| Crystal | System | Functional | Remark | Initial-state chemical shift of the O 1s binding energy from its mean in the defect-free film [eV] | O 1s binding energy shift in the initial-state approximation, relative to the same atom without the defect [eV] |
|---|---|---|---|---|---|
| amorphous 2:3:1 indium-gallium-zinc oxide | O atom (bonded to 2 Ga and 1 Zn; 3.28 Å from the defect) at an O vacancy (charge 0; the missing O was bonded to 1 In, 2 Ga and 1 Zn; nearest metals In at 1.6 Å, Ga at 1.7 Å, Ga at 2.3 Å, Zn at 2.8 Å and Ga at 3.4 Å) | r2SCAN meta-GGA | not checked against measurements; a learned potential made the glass; with the core hole its sign may differ | -0.02 | 0.07 |
| a-In-Ga-O (cation ratio In:Ga = 2:1) | O atom (bonded to 2 In and 2 Ga; 3.10 Å from the defect) at an O vacancy (charge +2; the missing O was bonded to 2 In and 1 Ga; nearest metals In at 2.2 Å, In at 2.2 Å, Ga at 2.9 Å, In at 3.1 Å and Ga at 3.2 Å) | r2SCAN meta-GGA | not checked against measurements; a learned potential made the glass; without the cell's charged background, about 0.2 eV higher per unit of positive charge; with the core hole its sign may differ | 0.28 | 0.04 |
| a-Ga-Zn-O (cation ratio Ga:Zn = 1:2) | O atom (bonded to 1 Ga and 2 Zn; 3.04 Å from the defect) at interstitial H (charge -1; as a hydroxyl; nearest metals Zn at 2.4 Å, Zn at 2.4 Å, Zn at 2.4 Å, Zn at 2.7 Å and Ga at 2.9 Å) | r2SCAN meta-GGA | not checked against measurements; a learned potential made the glass; it may ionize in a larger cell; metals trap two of the electrons, and in HSE06 such forms are almost never as stable as charge +1; includes a lasting rearrangement of the glass; without the cell's charged background, about 0.2 eV higher per unit of positive charge; with the core hole its sign may differ | -0.50 | -0.01 |
| amorphous 3:2:1 indium-gallium-zinc oxide | O atom (bonded to 3 In and 1 Ga; 2.65 Å from the defect) at an O vacancy holding two H (charge +2; as one H on metal and a hydroxyl; the missing O was bonded to 3 In and 1 Ga; nearest metals In at 2.1 Å, In at 2.2 Å, Ga at 2.4 Å, In at 2.4 Å and Ga at 3.7 Å) | r2SCAN meta-GGA | not checked against measurements; a learned potential made the glass; without the cell's charged background, about 0.2 eV higher per unit of positive charge; with the core hole its sign may differ | 0.13 | 0.20 |